## Langmuir–Hinshelwood step MoF5* + Si(CH3)3* → MoF4* + SiF(CH3)3* on Mo(110)
rev-vdW-DF2 results
remark: this method puts whole depositions too far uphill
reaction energy relative to isolated adsorbed species, without coadsorbate interactions: -0.08 eV

## reaction Al(CH3)* → Al* + CH3* on Al/Ni-terminated NiAl(110) precovered with 12.8 Al per nm², A = 0.94 nm²
r²SCAN+rVV10//rev-vdW-DF2 results
remark: this method puts whole depositions too far uphill; the surface itself rearranges
reaction energy relative to isolated adsorbed species, without coadsorbate interactions: 0.40 eV